Computed values

1. CuAuO2 (R-3m): rVV10 (remark: doubtful: it includes the strain energy of another functional's geometry) formation energy -0.2 eV/atom